Q: What does ωB97M-V/SMD//B3LYP-D4 give for the wet-etch step in which HCl in water breaks the Ge-O bond of the GeO cluster model Ge(OH)-OGeOH (microsolvated by 3 additional H2O, c(preassociated etchant) = 1 mol/L, associative path) (remark: this method missed its lab check)?
A: The ΔE_elec of the first intermediate (adduct) vs. separated reactants is -97.5 kJ mol⁻¹, the electronic energy of TS2 (H transfer) relative to the separated reactants is -61.4 kJ mol⁻¹, the ΔE_elec of INT2 (adduct) vs. separated reactants is -75.9 kJ mol⁻¹, the electronic energy of TS3 (H transfer) relative to the separated reactants is -60.1 kJ mol⁻¹, the relative electronic energy of intermediate 3 (adduct, separated reactants as zero) is -82.8 kJ mol⁻¹ and the electronic energy of the fourth transition state relative to the separated reactants (Ge-Cl forms and Ge-O breaks) is -61.2 kJ/mol.

Q: What does ωB97M-V/SMD//B3LYP-D4 give for the aqueous oxidation of the Si-H bond of Si(SiH3)(CH3)(OH)-H (a cluster model of silicon with carbon) by peracetic acid (3 additional explicit water molecules, 1 M etchant, stepwise oxidation) (remark: this method missed its lab check)?
A: The ΔE_elec of the first intermediate (adduct) vs. separated reactants is 25.1 kJ mol⁻¹, the TS2 electronic energy (2 × H transfer, vs. free reactants) is 26.1 kJ mol⁻¹, the ΔE_elec of INT2 (adduct) vs. separated reactants is -10.6 kJ mol⁻¹ and the electronic energy of the third transition state relative to the separated reactants (H-O forms, Si-H breaks, O-O breaks and H transfer) is 48.3 kJ/mol.